Simulation summary

Na(110)/A15 W(100) junction, coincidence cell 3 / r2SCAN+rVV10 / interface separation energy: 1.82 J m⁻² / shortest interfacial contact distance: 3.13 Å / Φ(film) − Φ(substrate): -2.21 eV
trigonal La$_2$O$_3$(0001)/BAs(111)B junction / r2SCAN+rVV10 / interface separation energy: 1.25 J m⁻² / shortest interfacial contact distance: 1.35 Å / interface dipole potential: -1.84 eV
MgPd(110)/cubic ZrO$_2$(111) junction / r2SCAN+rVV10 (remark: this method failed a lab check: work of separation) / interface separation energy: 1.10 J m⁻²
SbI$_3$(10$\bar{1}$1)/SnO$_2$(110) junction / r2SCAN+rVV10 / interface separation energy: 0.706 J m⁻² / shortest interfacial contact distance: 2.00 Å / interface dipole potential: -0.737 eV
BaMg$_2$Sb$_2$(0001)/rhombohedral Ga$_2$O$_3$(0001) junction / r2SCAN+rVV10 / interface separation energy: 2.32 J m⁻² / shortest interfacial contact distance: 2.15 Å / interface dipole potential: 0.304 eV
TiN(110)–Ta(110) interface / r2SCAN+rVV10 / work of interfacial separation per unit area: 3.98 J m⁻² / interfacial work of adhesion (bounded above by 2γ of the metal): 3.98 J m⁻² / equilibrium wetting angle θ$_{eq}$: 66.9 deg / interfacial distance: 1.91 Å
AuBr(001)/MoSe$_2$(0001) junction / r2SCAN+rVV10 / interface separation energy: 0.247 J m⁻² / shortest interfacial contact distance: 3.59 Å / interface dipole potential: -0.0650 eV
Cmcm VB(010) on Aem2 Ta3S2(010) / r2SCAN+rVV10 / interface separation energy: 2.06 J m⁻² / shortest interfacial contact distance: 2.26 Å / Φ(film) − Φ(substrate): -0.672 eV
MnGa(001)/NiMnSb(100) junction / r2SCAN+rVV10 / interface separation energy: 3.24 J m⁻² / shortest interfacial contact distance: 2.30 Å
Cu(100)/CaHCl(001) junction / r2SCAN+rVV10 (remark: this method failed a lab check: work of separation) / interface separation energy: 0.385 J m⁻²
cubic La$_2$O$_3$(110)/Cu$_3$TaSe$_4$(110) junction / r2SCAN+rVV10 / interface separation energy: 0.951 J m⁻² / shortest interfacial contact distance: 1.86 Å / interface dipole potential: -1.47 eV
Ti$_3$Al(0001)/Bi$_2$Te$_2$Se(0001) junction / r2SCAN+rVV10 (remark: this method failed a lab check: work of separation) / interface separation energy: 1.85 J m⁻²